Task: estimate the MACE-MPA-0 (machine-learned potential) result for a neutral Se vacancy (5-fold site) in Ni6MnSe8 (space group Fm-3m) (30-atom cell, from the pure elements).
Answer: ΔEf 1.58 eV

Task: estimate the GGA-PBE result for a neutral H_i center in IrAl2 (space group P4/mmm) (24-atom simulation cell, Ir-rich chemical potentials).
Answer: ΔEf -0.61 eV

Task: estimate the revPBE result for a neutral Ta_Be center (14-fold site) in TaBe12 (space group C2/m) (26-atom simulation cell, Be-rich chemical potentials) (remark: doubtful: it includes the strain energy of another functional's geometry).
Answer: ΔEf 3.62 eV

Q: What does GGA-PBE give for a neutral Vac_Si center in Si-I (32 atoms per supercell, pure elements as reference)?
A: The ΔEf is 3.75 eV.
In experiments on Si (Fd-3m), the vacancy formation energy is 3.6 eV (EPR).

Task: estimate the MACE-MPA-0 (machine-learned potential) result for a neutral O vacancy in LiScO2 (space group I41/amd) (32-atom cell, from the pure elements).
Answer: ΔEf 6.99 eV

Task: estimate the r2SCAN+D3(BJ) result for a neutral Vac_O center (site 1 of 3) in GeTi3O8 (space group C2/m) (48 atoms per supercell, pure elements as reference).
Answer: ΔEf 4.58 eV

Task: estimate the PBE+D3(BJ) result for a neutral Cu_i center in Ga2NP (space group P3m1) (36 atoms per supercell, pure elements as reference) (remark: doubtful: it includes the strain energy of another functional's geometry).
Answer: ΔEf 1.95 eV

Task: estimate the PET-OMat-S (machine-learned potential) result for a neutral Vac_Pd center in NiPdAs (space group P31m) (27 atoms per supercell, pure elements as reference).
Answer: ΔEf 0.41 eV

Q: What does WC give for a neutral Ti vacancy in TiNi2Al (space group Fm-3m) (32-atom cell, from the pure elements) (remark: doubtful: it includes the strain energy of another functional's geometry)?
A: The ΔEf is 2.96 eV.

Task: estimate the optB88-vdW result for a neutral Vac_Te center (next to 3 Nb) in MoNbTe4 (space group P-6m2) (24 atoms per supercell, pure elements as reference) (remark: doubtful: it includes the strain energy of another functional's geometry).
Answer: ΔEf 1.92 eV

Q: What does GGA-PBEsol give for a neutral Vac_N center in rocksalt ZrN (54-atom simulation cell, N-rich chemical potentials) (remark: doubtful)?
A: The ΔEf is 3.75 eV.

Task: estimate the GGA-PBE result for a neutral C_i center in Ru2GeSi (space group P21) (32 atoms per supercell, pure elements as reference).
Answer: ΔEf 3.43 eV